Simulation summary

transition-state theory on r²SCAN+rVV10 predicts that a single Co adatom on the Cu(100) surface alloy with 25 at.% Pb in the outermost layer (remark: not checked against measurements; the adatom is metastable, as it's lower once it enters or rearranges the surface; the added element's arrangement is assumed; the prefactor is assumed, and may be tenfold off) has a rate per path of exchange with a surface atom (25 °C) of 3.7e+07 s⁻¹, a rate per path of exchange with a surface atom (100 °C) of 3.7e+08 s⁻¹, a rate per path of exchange with a surface atom (250 °C) of 5.2e+09 s⁻¹ and a rate per path of exchange with a surface atom (400 °C) of 2.3e+10 s⁻¹. transition-state theory on PBEsol with r²SCAN+rVV10's prefactor gives a single Cu adatom on the Al(111) surface alloy with 25 at.% Ge in the outermost layer (remark: not checked against measurements; the adatom is metastable, as it's lower once it enters or rearranges the surface; the added element's arrangement is assumed) a rate per path of exchange with a surface atom (25 °C) of 6.8e+10 s⁻¹. transition-state theory on PBEsol with r²SCAN+rVV10's prefactor predicts that a single Cu adatom on the Ta(110) surface alloy with 25 at.% Si in the outermost layer (remark: not checked against measurements; probably depends on the cell's size; the added element's arrangement is assumed; the prefactor is assumed, and may be tenfold off) has a rate per path of exchange with a surface atom (25 °C) of 64 s⁻¹, a rate per path of exchange with a surface atom (100 °C) of 9500 s⁻¹, a rate per path of exchange with a surface atom (250 °C) of 2.8e+06 s⁻¹ and a rate per path of exchange with a surface atom (400 °C) of 6.6e+07 s⁻¹.